Relaxed structures from a DFT study of interstitial H in amorphous Ga-Sn-Zn oxide (Ga:Sn:Zn = 1:2:4)

They can include metastable forms and reference structures, such as a clean host or a free molecule. Learned potentials proposed many of the starting structures, and made any amorphous part.

A periodic cell (Ga10HO95Sn20Zn40, charge +1), relaxed in r2SCAN:
166
Lattice="12.6784 0 0 0 12.6784 0 0 0 12.6784" pbc="T T T"
O 8.871 10.165 0.082
O 5.859 1.343 0.228
O 12.54 9.603 0.245
O 8.58 5.556 0.347
O 5.583 6.018 0.446
O 3.008 9.379 0.369
Zn 5.009 11.996 0.413
Zn 2.483 0.635 0.558
Zn 11.561 12.528 0.768
O 8.245 0.411 0.886
Zn 3.075 3.666 0.923
O 10.616 7.648 0.916
O 10.185 2.638 1.07
Zn 8.443 3.758 1.079
O 0.967 6.644 1.15
Sn 12.256 3.003 1.274
Zn 8.799 11.334 1.588
Sn 12.417 8.192 1.715
O 1.384 3.701 1.863
O 7.756 7.669 1.9
Zn 9.398 6.523 2.006
Sn 6.753 1.179 2.132
O 12.336 1.207 2.143
O 11.602 4.656 2.134
O 5.764 12.006 2.134
O 7.051 3.15 2.191
Ga 4.93 5.982 2.153
O 4.21 4.305 2.268
Zn 3.391 9.193 2.302
O 10.557 11.956 2.335
O 2.63 0.395 2.465
O 4.342 7.597 2.704
Zn 10.04 1.189 2.806
O 1.357 8.986 2.781
Sn 0.713 5.33 2.885
O 11.177 9.201 3.087
H 1.158 9.875 3.141
O 8.197 10.51 3.237
Ga 0.989 0.543 3.28
O 5.074 1.597 3.262
O 12.156 6.939 3.344
O 9.093 5.199 3.36
Ga 7.794 8.734 3.37
Ga 5.263 3.441 3.51
O 3.519 10.577 3.579
Sn 4.368 12.355 3.586
O 8.096 0.747 3.692
O 5.971 5.593 3.706
Zn 10.694 4.27 3.908
O 2.235 6.005 3.968
Sn 11.261 10.924 4.019
O 0.49 11.527 3.974
O 10.353 2.377 4.317
Zn 5.077 7.35 4.475
Zn 1.618 7.727 4.457
O 12.554 4.497 4.644
O 9.052 7.981 4.615
O 0.972 1.69 4.664
Sn 7.663 5.056 4.705
O 6.507 8.579 4.701
O 6.634 3.27 4.839
Sn 11.072 7.783 4.847
Sn 7.867 11.671 4.88
O 5.925 11.986 4.992
O 3.859 3.455 5.138
O 9.951 12.007 5.063
Zn 8.524 2.126 5.196
Zn 2.256 11.003 5.2
Zn 2.72 1.857 5.37
Zn 12.024 2.341 5.443
O 3.387 12.646 5.378
Zn 3.042 5.207 5.559
O 2.116 9.139 5.566
O 11.354 9.627 5.685
O 10.572 6.086 5.943
O 0.181 7.331 5.926
O 8.735 3.912 6.101
O 4.201 6.771 6.099
Zn 5.361 2.901 6.25
O 7.35 6.253 6.266
Sn 7.742 8.313 6.326
O 8.093 10.295 6.33
Sn 12.463 5.394 6.491
O 8.328 0.654 6.7
Zn 3.551 8.485 6.707
Zn 4.986 11.832 6.657
O 11.634 0.858 6.825
Ga 10.077 12.561 6.842
Zn 0.69 9.086 6.955
O 12.286 3.447 7.118
O 1.795 5.228 7.181
O 2.143 1.616 7.311
O 5.242 1.413 7.427
O 4.283 10.138 7.419
O 1.479 11.046 7.361
Zn 0.782 0.13 7.499
O 5.856 4.393 7.537
Zn 5.527 6.41 7.504
Zn 10.412 9.531 7.489
Ga 7.801 4.248 7.629
Zn 1.52 3.371 7.798
Zn 9.821 6.231 7.803
O 9.17 8.064 7.801
O 6.438 8.085 7.944
O 10.279 11.339 8.145
O 2.326 8.364 8.325
O 6.146 11.795 8.341
Ga 3.613 1.218 8.365
O 12.122 9.172 8.427
Sn 7.087 0.869 8.476
Zn 11.677 1.917 8.473
O 11.666 5.885 8.46
O 7.657 2.763 8.714
Zn 5.999 9.859 8.654
Zn 2.354 6.465 8.819
Sn 2.773 10.364 8.838
Ga 4.879 3.985 9.034
O 8.426 5.381 8.966
O 4.171 5.721 9.167
O 3.386 12.326 9.213
O 12.629 0.265 9.309
O 3.59 2.768 9.39
Zn 12.157 10.944 9.422
Zn 7.823 7.705 9.546
Zn 12.431 7.683 9.528
O 0.887 3.368 9.63
O 10.78 3.026 9.696
Zn 9.163 11.153 9.737
O 7.67 9.782 9.89
O 8.418 0.258 9.973
Sn 12.129 4.667 10.004
O 4.409 9.956 10.177
Zn 5.022 11.952 10.248
O 5.916 1.14 10.264
Zn 7.732 4.014 10.328
O 0.945 6.178 10.272
O 1.345 10.353 10.317
O 5.695 4.008 10.739
O 10.732 10.515 10.7
O 6.506 6.681 10.765
Zn 2.214 3.263 10.942
O 11.319 7.531 11.039
Zn 0.017 0.719 11.119
Sn 4.729 5.824 11.224
O 3.484 7.378 11.369
Zn 4.863 2.296 11.508
O 8.741 7.84 11.478
Sn 10.413 2.522 11.637
Sn 7.457 0.777 11.694
O 8.36 2.737 11.684
O 11.051 4.603 11.69
Ga 4.308 8.961 11.745
Ga 7.355 10.004 11.69
O 6.432 11.611 11.743
O 10.781 0.569 11.81
O 3.047 4.829 11.93
Zn 10.165 6.256 11.982
Sn 10.454 9.064 11.981
O 12.625 2.534 12.055
Zn 1.803 6.451 12.084
O 3.355 11.881 12.199
O 3.082 2.199 12.309
Sn 1.637 10.609 12.252
O 6.056 8.885 12.446
Sn 7.232 7.116 12.659
O 0.728 12.345 12.676

A periodic cell (Ga10HO95Sn20Zn40, charge +1), relaxed in HSE06:
166
Lattice="12.6784 0 0 0 12.6784 0 0 0 12.6784" pbc="T T T"
O 8.893 10.216 0.066
O 12.559 9.589 0.235
O 5.929 1.408 0.254
O 8.603 5.593 0.322
O 2.989 9.365 0.342
O 5.607 6.027 0.436
Zn 5.06 12.021 0.426
Zn 2.507 0.633 0.574
Zn 11.582 12.515 0.765
O 8.265 0.43 0.916
Zn 3.085 3.723 0.934
O 10.621 7.662 0.894
O 10.271 2.609 1.025
Zn 8.514 3.748 0.951
O 0.94 6.651 1.165
Sn 12.318 2.98 1.266
Zn 8.795 11.338 1.603
Sn 12.401 8.204 1.713
O 7.798 7.759 1.84
O 1.407 3.723 1.888
Zn 9.367 6.552 2.009
O 12.402 1.187 2.099
O 11.622 4.611 2.116
Sn 6.781 1.249 2.172
Ga 4.992 6.019 2.153
O 5.797 12.071 2.153
O 7.397 3.102 2.278
O 4.238 4.349 2.306
Zn 3.349 9.192 2.272
O 10.564 11.971 2.341
O 2.643 0.377 2.489
Zn 9.992 1.219 2.708
O 4.243 7.58 2.685
O 1.32 8.997 2.79
Sn 0.676 5.338 2.891
O 11.161 9.202 3.069
H 1.105 9.884 3.143
O 5.031 1.592 3.237
O 8.189 10.5 3.242
Ga 0.987 0.492 3.269
O 12.106 6.936 3.327
O 9.137 5.289 3.414
Ga 7.785 8.724 3.373
O 6.157 5.958 3.576
O 3.541 10.566 3.557
Sn 4.383 12.333 3.585
Ga 4.806 3.343 3.686
O 8.066 0.718 3.751
Zn 10.668 4.241 3.869
O 0.476 11.478 3.947
O 2.184 5.995 3.979
Sn 11.241 10.908 4.008
O 10.389 2.339 4.265
Zn 5.065 7.445 4.434
Zn 1.59 7.736 4.439
O 12.519 4.503 4.644
Sn 7.576 5.021 4.573
O 9.052 8.001 4.624
O 0.924 1.614 4.667
O 6.515 8.642 4.721
O 6.289 3.485 4.768
Sn 11.056 7.758 4.849
Sn 7.85 11.623 4.886
O 5.919 11.975 4.997
O 9.939 11.959 5.071
Zn 8.639 2.013 5.197
O 3.657 3.408 5.233
Zn 2.27 10.962 5.166
Zn 12.008 2.317 5.441
O 3.39 12.604 5.373
Zn 2.618 1.736 5.46
Zn 2.955 5.269 5.606
O 2.131 9.116 5.572
O 11.341 9.598 5.662
O 8.559 3.802 5.948
O 0.166 7.314 5.908
O 10.569 6.091 5.986
O 4.203 6.782 6.062
O 7.372 6.191 6.222
Zn 5.305 2.916 6.301
Sn 7.756 8.279 6.311
O 8.082 10.271 6.34
Sn 12.44 5.386 6.489
O 8.345 0.615 6.734
Zn 3.558 8.485 6.729
Zn 4.985 11.847 6.668
O 11.607 0.833 6.832
Ga 10.073 12.502 6.847
Zn 0.712 9.061 6.967
O 12.277 3.437 7.106
O 1.751 5.237 7.208
O 5.214 1.403 7.435
O 2.122 1.595 7.386
Zn 5.563 6.398 7.416
O 4.29 10.146 7.434
O 1.493 11.026 7.385
Zn 0.764 0.094 7.529
Ga 7.762 4.269 7.522
O 5.812 4.398 7.55
Zn 10.425 9.501 7.48
Zn 1.489 3.369 7.809
Zn 9.829 6.232 7.84
O 9.155 8.056 7.809
O 6.444 8.075 7.908
O 10.29 11.3 8.152
O 2.344 8.371 8.341
Ga 3.614 1.217 8.416
O 12.132 9.147 8.423
O 6.151 11.817 8.351
Sn 7.101 0.868 8.489
Zn 11.655 1.893 8.464
O 11.681 5.863 8.472
O 7.64 2.762 8.62
Zn 6.008 9.864 8.618
Sn 2.789 10.367 8.85
O 8.432 5.314 8.891
Zn 2.353 6.479 8.87
Ga 4.876 4.004 9.068
O 4.15 5.714 9.207
O 3.404 12.319 9.241
O 12.614 0.253 9.314
O 3.622 2.757 9.436
Zn 12.161 10.912 9.429
Zn 12.408 7.671 9.544
Zn 7.806 7.773 9.543
O 10.822 3.026 9.703
O 0.927 3.408 9.652
Zn 9.178 11.167 9.749
O 7.648 9.825 9.881
O 8.426 0.274 9.988
Sn 12.157 4.67 10.01
Zn 7.774 3.947 10.242
O 4.413 9.961 10.18
Zn 5.066 11.945 10.245
O 5.956 1.151 10.287
O 0.933 6.199 10.308
O 1.367 10.361 10.323
O 5.729 4.03 10.741
O 10.739 10.498 10.706
O 6.508 6.717 10.761
Zn 2.245 3.267 10.974
O 11.237 7.53 11.004
Zn 0.053 0.698 11.122
Sn 4.753 5.84 11.225
O 3.507 7.379 11.38
Zn 4.9 2.313 11.525
O 8.69 7.934 11.48
Sn 10.481 2.505 11.624
Sn 7.491 0.784 11.722
O 8.428 2.732 11.652
O 11.095 4.585 11.685
Ga 4.316 8.969 11.74
Ga 7.371 10 11.694
O 10.822 0.564 11.799
O 6.464 11.629 11.761
O 3.079 4.85 11.95
Zn 10.225 6.238 12.03
Sn 10.429 9.063 11.98
O 0.004 2.527 12.051
Zn 1.828 6.472 12.112
Sn 1.648 10.606 12.248
O 3.382 11.865 12.256
O 3.124 2.218 12.356
O 6.053 8.903 12.445
Sn 7.24 7.137 12.644
O 0.757 12.328 12.672

A periodic cell (Ga10HO95Sn20Zn40, charge -1), relaxed in r2SCAN:
166
Lattice="12.6784 0 0 0 12.6784 0 0 0 12.6784" pbc="T T T"
O 8.932 10.388 0.091
O 2.808 9.127 0.227
O 12.46 9.616 0.211
O 6.164 1.932 0.319
O 8.652 5.656 0.316
O 5.611 6.011 0.391
Zn 2.662 0.5 0.587
Zn 11.608 12.494 0.78
Zn 3.116 3.649 0.893
Zn 8.533 3.774 0.88
O 10.647 7.677 0.894
Zn 5.078 11.117 0.894
O 10.336 2.61 0.957
O 8.325 0.587 1.055
O 0.878 6.608 1.098
Sn 12.393 2.973 1.186
Zn 8.721 11.429 1.672
O 7.868 7.907 1.783
Sn 12.444 8.254 1.764
O 1.46 3.736 1.876
O 12.464 1.18 2.029
O 11.632 4.578 2.045
O 4.435 4.16 2.127
Ga 5.022 5.894 2.136
Zn 9.381 6.651 2.061
O 5.902 12.376 2.116
Zn 3.154 8.966 2.228
Sn 6.717 1.52 2.293
O 10.562 12.002 2.345
O 2.625 0.281 2.494
O 7.724 3.242 2.498
Zn 9.863 1.274 2.585
O 4.185 10.532 2.564
O 4.206 7.427 2.664
O 1.302 8.968 2.793
Sn 0.638 5.363 2.861
O 11.097 9.223 3.072
Ga 0.982 0.548 3.273
O 11.955 6.892 3.271
O 8.105 10.529 3.258
O 4.919 1.704 3.367
O 6.415 6.068 3.35
Ga 7.698 8.739 3.392
O 9.258 5.422 3.481
Sn 4.401 12.319 3.492
O 8.006 0.773 3.826
Zn 10.656 4.19 3.768
Ga 4.58 3.51 3.866
O 2.062 6.037 4.02
Sn 11.223 10.934 4.015
O 10.412 2.302 4.191
O 0.386 11.675 4.166
H 4.346 5.154 4.354
Zn 5.077 7.268 4.404
Zn 1.588 7.846 4.37
Sn 7.6 4.926 4.453
O 0.977 1.741 4.614
O 12.458 4.495 4.615
O 8.992 8.034 4.632
O 6.419 8.614 4.733
O 6.247 3.47 4.774
Sn 11.007 7.779 4.824
Sn 7.817 11.654 4.926
O 5.851 11.912 4.962
O 9.906 11.977 5.081
Zn 8.691 1.997 5.211
O 3.3 12.392 5.243
Zn 12.023 2.357 5.378
Zn 1.872 11.062 5.368
Zn 2.624 1.545 5.504
O 3.549 3.218 5.49
O 2.185 9.211 5.526
Zn 3.031 5.284 5.553
O 11.312 9.617 5.68
O 0.177 7.358 5.849
O 8.597 3.782 5.914
O 10.563 6.156 6.037
O 4.197 6.871 6.112
O 7.338 6.132 6.184
Zn 5.325 2.807 6.304
Sn 7.692 8.244 6.315
O 8.1 10.234 6.329
Sn 12.45 5.415 6.447
Zn 3.599 8.571 6.685
Zn 4.981 11.852 6.653
O 8.338 0.624 6.753
O 11.599 0.861 6.801
Ga 10.057 12.527 6.852
Zn 0.712 8.962 6.977
O 12.306 3.443 7.073
O 1.768 5.266 7.169
O 2.083 1.506 7.429
Ga 7.714 4.284 7.443
O 1.405 11.035 7.404
O 5.146 1.314 7.46
O 5.777 4.379 7.494
Zn 5.514 6.399 7.458
Zn 10.346 9.519 7.46
O 4.242 10.212 7.465
Zn 0.675 0.105 7.553
Zn 1.559 3.37 7.703
Zn 9.81 6.242 7.868
O 6.382 8.106 7.934
O 9.092 8.06 7.869
O 10.267 11.324 8.171
O 6.262 11.767 8.169
O 2.313 8.385 8.299
Zn 11.681 1.961 8.412
O 12.081 9.13 8.399
Ga 3.578 1.166 8.483
O 11.682 5.878 8.458
Sn 7.04 0.82 8.578
O 7.537 2.74 8.594
Zn 5.943 9.938 8.694
O 8.429 5.257 8.846
Zn 2.351 6.49 8.839
Sn 2.751 10.372 8.869
Ga 4.858 3.963 9.009
O 4.152 5.695 9.143
O 12.548 0.267 9.319
Zn 12.109 10.909 9.393
O 3.337 12.306 9.378
O 3.609 2.734 9.45
Zn 7.766 7.897 9.545
O 0.968 3.425 9.559
Zn 12.322 7.675 9.558
O 10.818 3.052 9.668
Zn 9.149 11.217 9.785
O 7.575 9.944 9.903
Sn 12.198 4.678 9.981
O 8.38 0.304 10.122
Zn 7.823 3.921 10.188
O 4.378 9.957 10.198
O 0.921 6.247 10.3
O 1.294 10.358 10.305
O 5.848 1.022 10.405
O 5.76 4.022 10.667
O 6.506 6.785 10.746
O 10.709 10.479 10.669
Zn 4.741 11.976 10.774
Zn 2.17 3.162 10.995
O 11.061 7.513 10.955
Zn 0.128 0.66 11.12
Sn 4.777 5.793 11.176
O 3.496 7.304 11.26
O 8.537 8.19 11.536
Zn 4.928 2.373 11.566
Sn 10.492 2.468 11.576
O 8.473 2.803 11.645
O 11.216 4.542 11.716
Ga 4.252 8.895 11.708
Ga 7.393 10.007 11.749
O 10.897 0.537 11.791
Sn 7.418 0.777 11.884
O 3.079 4.782 11.905
O 0.159 2.502 11.972
Sn 10.401 9.103 12.024
O 6.412 11.612 12.045
Zn 1.85 6.442 12.108
Zn 10.411 6.182 12.192
O 3.147 2.105 12.328
Sn 1.585 10.528 12.253
O 3.5 11.652 12.357
O 5.949 8.973 12.521
Sn 7.226 7.16 12.665
O 0.825 12.312 12.669

A periodic cell (Ga10HO95Sn20Zn40, charge -1), relaxed in HSE06:
166
Lattice="12.6784 0 0 0 12.6784 0 0 0 12.6784" pbc="T T T"
O 8.932 10.354 0.082
O 2.816 9.149 0.211
O 12.473 9.591 0.196
O 6.162 1.898 0.301
O 8.642 5.649 0.313
O 5.611 6.027 0.397
Zn 2.642 0.502 0.587
Zn 11.607 12.536 0.794
Zn 3.113 3.659 0.911
Zn 8.529 3.753 0.852
O 10.637 7.685 0.894
Zn 5.045 11.134 0.89
O 8.313 0.55 1.025
O 10.365 2.599 0.95
O 0.852 6.612 1.101
Sn 12.398 2.975 1.196
Zn 8.766 11.415 1.652
O 7.851 7.886 1.777
Sn 12.432 8.259 1.759
O 1.444 3.766 1.872
O 12.511 1.191 2.022
O 4.455 4.165 2.123
O 11.627 4.57 2.052
Ga 5.032 5.902 2.148
Zn 9.355 6.626 2.059
O 5.89 12.364 2.117
Zn 3.152 8.966 2.217
Sn 6.718 1.484 2.265
O 10.566 12.033 2.362
O 2.639 0.314 2.505
O 7.797 3.123 2.452
Zn 9.796 1.319 2.593
O 4.153 10.555 2.563
O 4.202 7.426 2.669
O 1.296 8.95 2.776
Sn 0.615 5.376 2.859
O 11.115 9.247 3.069
O 8.108 10.515 3.228
Ga 0.994 0.549 3.285
O 11.931 6.904 3.267
O 4.959 1.703 3.366
O 6.418 6.069 3.368
Ga 7.706 8.729 3.379
O 9.215 5.4 3.494
Sn 4.4 12.327 3.492
O 7.995 0.753 3.831
Zn 10.642 4.197 3.777
Ga 4.625 3.511 3.853
O 2.037 6.038 4.012
Sn 11.226 10.948 4.014
O 10.392 2.312 4.213
O 0.386 11.673 4.16
H 4.36 5.159 4.338
Zn 5.082 7.293 4.402
Zn 1.566 7.851 4.365
Sn 7.595 5.006 4.546
O 0.97 1.728 4.634
O 12.445 4.511 4.614
O 9 8.045 4.627
O 6.434 8.632 4.721
O 6.288 3.499 4.767
Sn 11.007 7.789 4.822
Sn 7.811 11.638 4.871
O 5.853 11.901 4.941
O 9.893 11.961 5.082
Zn 8.668 2.009 5.215
O 3.306 12.399 5.23
Zn 12.009 2.345 5.388
Zn 1.883 11.058 5.37
Zn 2.63 1.559 5.503
O 3.583 3.216 5.465
Zn 3.028 5.29 5.531
O 2.183 9.204 5.527
O 11.304 9.617 5.664
O 0.162 7.358 5.848
O 8.581 3.802 5.96
O 10.568 6.167 6.026
O 4.212 6.869 6.114
O 7.334 6.214 6.19
Zn 5.339 2.827 6.297
Sn 7.696 8.294 6.31
O 8.076 10.27 6.301
Sn 12.442 5.418 6.44
Zn 5 11.835 6.638
Zn 3.591 8.563 6.693
O 8.353 0.67 6.796
O 11.585 0.847 6.809
Ga 10.036 12.519 6.85
Zn 0.728 8.951 6.983
O 12.294 3.452 7.072
O 1.751 5.266 7.152
O 2.102 1.52 7.431
Zn 5.571 6.396 7.416
O 1.413 11.042 7.404
O 5.17 1.331 7.464
Ga 7.745 4.183 7.528
O 5.82 4.37 7.521
Zn 10.382 9.514 7.463
O 4.236 10.212 7.464
Zn 0.69 0.117 7.566
Zn 1.535 3.374 7.708
Zn 9.79 6.247 7.846
O 9.095 8.076 7.844
O 6.397 8.129 7.928
O 10.254 11.316 8.165
O 6.265 11.766 8.16
O 2.318 8.391 8.308
Zn 11.658 1.944 8.409
O 12.099 9.127 8.404
Ga 3.601 1.176 8.477
O 11.672 5.867 8.451
Sn 7.041 0.8 8.588
O 7.536 2.706 8.672
Zn 5.933 9.943 8.701
Zn 2.355 6.485 8.841
O 8.448 5.232 8.86
Sn 2.752 10.38 8.858
Ga 4.869 3.975 9.024
O 4.152 5.686 9.164
O 12.553 0.262 9.322
O 3.345 12.307 9.349
Zn 12.11 10.905 9.403
O 3.632 2.733 9.456
Zn 7.755 7.909 9.543
O 0.974 3.443 9.57
Zn 12.308 7.662 9.56
O 10.836 3.041 9.678
Zn 9.154 11.203 9.787
O 7.571 9.939 9.916
Sn 12.191 4.673 9.965
O 8.357 0.278 10.131
Zn 7.805 3.94 10.246
O 4.364 9.958 10.192
O 0.91 6.237 10.293
O 1.313 10.37 10.301
O 5.843 0.999 10.404
O 5.753 4.029 10.688
O 10.71 10.461 10.675
O 6.506 6.761 10.751
Zn 4.722 11.971 10.772
Zn 2.19 3.188 10.995
O 11.052 7.511 10.956
Zn 0.121 0.664 11.126
Sn 4.773 5.796 11.189
O 3.498 7.3 11.271
O 8.534 8.169 11.531
Zn 4.922 2.356 11.56
Sn 10.511 2.475 11.582
O 8.496 2.787 11.651
O 11.207 4.549 11.687
Ga 4.25 8.892 11.695
O 10.9 0.55 11.791
Ga 7.383 9.999 11.755
Sn 7.408 0.75 11.877
O 3.085 4.793 11.918
O 0.141 2.513 11.985
Sn 10.393 9.086 12.017
O 6.405 11.598 12.047
Zn 1.836 6.436 12.107
Zn 10.406 6.181 12.192
Sn 1.578 10.523 12.243
O 3.141 2.118 12.341
O 3.483 11.661 12.35
O 5.949 8.952 12.498
Sn 7.225 7.154 12.655
O 0.823 12.294 12.665

A periodic cell (Ga10HO95Sn20Zn40, charge -1), relaxed in r2SCAN:
166
Lattice="12.6784 0 0 0 12.6784 0 0 0 12.6784" pbc="T T T"
Sn 7.17 7.123 0.011
O 8.937 10.384 0.082
O 2.776 9.108 0.205
O 12.47 9.559 0.201
O 6.127 1.839 0.25
O 8.621 5.637 0.333
O 5.563 5.936 0.411
Zn 2.736 0.459 0.548
Zn 11.628 12.49 0.74
Zn 5.125 11.029 0.841
O 8.375 0.573 0.948
Zn 3.084 3.602 0.93
Zn 8.506 3.777 0.944
O 10.653 7.633 0.903
O 10.323 2.605 0.97
Sn 12.382 2.99 1.165
O 0.939 6.553 1.177
Zn 8.729 11.44 1.653
O 7.861 7.906 1.777
Sn 12.457 8.203 1.764
O 12.461 1.189 2.049
O 1.445 3.625 2.044
O 11.661 4.58 2.073
Ga 4.916 5.846 2.146
Zn 9.362 6.637 2.077
O 6.061 12.196 2.076
Sn 6.812 1.406 2.17
Zn 3.111 8.962 2.188
O 4.222 4.171 2.326
O 10.618 11.982 2.312
O 2.695 0.27 2.465
O 7.603 3.24 2.528
O 4.202 10.478 2.526
Zn 9.998 1.233 2.626
O 4.077 7.381 2.67
O 1.294 8.916 2.829
Sn 0.682 5.342 2.936
O 11.147 9.216 3.059
Ga 1.041 0.464 3.176
O 5.096 1.542 3.244
O 6.309 6.114 3.314
O 11.962 6.85 3.279
O 8.264 10.538 3.281
O 9.155 5.355 3.445
Ga 7.767 8.778 3.367
Sn 4.523 12.226 3.455
O 8.117 0.736 3.733
Zn 10.637 4.245 3.779
Ga 4.266 3.095 3.85
H 1.199 2.664 3.95
Sn 11.279 10.93 3.997
O 10.463 2.333 4.213
O 2.145 5.905 4.18
O 0.436 11.737 4.21
Zn 5.094 7.423 4.32
Sn 7.432 4.871 4.363
Zn 1.674 7.778 4.38
O 1.038 1.864 4.485
O 9.04 8.019 4.579
O 12.459 4.472 4.658
O 6.473 8.697 4.694
O 5.737 3.828 4.788
Sn 11.039 7.804 4.81
Sn 7.919 11.659 4.948
O 5.944 11.862 4.942
O 10.016 12.027 5.059
Zn 8.739 1.933 5.157
O 3.365 12.407 5.17
Zn 2.897 1.724 5.409
Zn 1.994 11.032 5.371
Zn 11.981 2.392 5.466
O 2.273 9.171 5.505
O 11.339 9.649 5.66
O 8.34 3.674 5.801
O 0.162 7.394 5.795
Zn 2.952 5.407 5.916
O 10.549 6.155 6.03
O 4.289 6.849 6.026
O 7.366 6.179 6.062
Sn 7.742 8.236 6.272
O 8.258 10.203 6.308
Zn 5.179 2.966 6.362
Sn 12.405 5.461 6.498
Zn 5.001 11.864 6.606
O 8.391 0.561 6.663
Zn 3.666 8.524 6.707
O 11.683 0.881 6.802
Ga 10.145 12.54 6.846
Zn 0.739 8.949 6.965
O 12.393 3.454 7.091
O 3.504 3.841 7.055
O 2.154 1.44 7.243
O 1.552 5.561 7.343
Zn 5.699 6.326 7.286
O 5.187 1.337 7.42
Zn 10.332 9.543 7.423
O 4.276 10.211 7.43
O 1.422 10.992 7.36
Zn 0.764 0.085 7.526
Ga 7.787 4.132 7.488
O 5.946 4.409 7.647
Zn 1.67 3.445 7.687
Zn 9.768 6.237 7.872
O 6.4 8.093 7.876
O 9.102 8.057 7.86
O 6.339 11.73 8.063
O 10.336 11.347 8.177
O 2.344 8.417 8.281
Ga 3.584 1.17 8.422
O 12.074 9.102 8.374
Sn 7.049 0.789 8.538
Zn 11.866 1.961 8.471
O 11.608 5.857 8.509
O 7.754 2.623 8.605
Zn 5.962 9.925 8.651
Ga 4.485 4.029 8.758
O 8.46 5.198 8.836
Sn 2.776 10.371 8.837
Zn 2.264 6.585 8.963
O 4.017 5.744 9.2
O 12.665 0.263 9.316
O 3.375 12.287 9.31
Zn 12.129 10.889 9.385
O 0.988 3.402 9.527
Zn 12.208 7.645 9.544
Zn 7.725 7.862 9.531
O 3.622 2.6 9.586
O 10.869 3.018 9.675
Zn 9.17 11.172 9.767
O 7.585 9.903 9.874
Sn 12.21 4.648 9.998
O 8.408 0.254 10.09
Zn 7.634 3.915 10.174
O 4.383 9.918 10.171
O 5.874 0.959 10.332
O 1.302 10.361 10.269
O 0.842 6.253 10.391
O 5.666 3.999 10.549
O 10.729 10.45 10.675
Zn 4.744 11.94 10.737
O 6.484 6.753 10.766
Zn 2.153 3.113 11.032
O 10.967 7.482 10.951
Zn 0.179 0.723 11.118
Sn 4.751 5.721 11.148
O 3.487 7.258 11.314
Zn 4.906 2.354 11.42
Sn 10.397 2.483 11.56
O 8.41 2.814 11.642
O 8.482 8.185 11.577
O 11.212 4.495 11.747
Ga 4.232 8.864 11.687
Ga 7.401 9.954 11.729
O 10.961 0.597 11.77
Sn 7.401 0.73 11.807
O 0.302 2.534 12.002
O 3.039 4.74 11.956
Sn 10.383 9.078 12.039
O 6.419 11.562 11.975
Zn 10.362 6.138 12.184
Zn 1.857 6.397 12.153
Sn 1.57 10.509 12.217
O 3.517 11.599 12.321
O 3.195 2.088 12.378
O 5.915 8.964 12.535
O 0.836 12.295 12.669
